First-principles data

compound; system; theory; Q_Bader(Ta), mean [e]; Q_Bader(Hf), mean [e]; Q_Bader(Zr), mean [e]; Q_Bader(Mg), mean [e]; Q_Bader(O), mean [e]
non-polar orthorhombic (Pbcn) Hf0.5Zr0.5O2 with Mg on 6.25% of the cation sites and Ta on 12.5% of the cation sites; stress-free, one quasi-random Hf13Zr13Ta4Mg2O64 cell; r2SCAN+rVV10; 3.05; 2.73; 2.69; 1.77; -1.35